Calculated properties

crystal & system & method & remark & result \\
\hline
baddeleyite-type hafnium(IV) oxide & rhodium interstitial defect, overall spin moment 1 μB when the defect charge is 0, 0 μB when it is -1 & DFT-r2SCAN & one charge is never the lowest (negative U) & configuration coordinate displacement ΔQ for the 0/-1 transition 8.62 amu^½ Å; peak atomic displacement for the 0/-1 charge-state pair 0.74 angstrom \\
Si–O bond cleavage in SiF$_{3}$-OSiH$_{3}$ (a cluster model of SiO$_{2}$) by H$_{3}$PO$_{4}$ together with H$_{3}$O⁺ in aqueous solution & 3 more waters included explicitly, 1 mol dm⁻³ etchant with its components already associated, proceeds associatively & r²SCAN-D4/SMD//B3LYP-D4 & this method missed its lab check; the change with temperature is unreliable; rough, as its top isn't a saddle & log10(k$_{Eyring}$/s⁻¹) per bond at 80 °C with 1 mol/L pre-associated etchant 4.7; log10(k$_{Eyring}$/s⁻¹) per bond at 160 °C with 1 mol/L pre-associated etchant 4.6 \\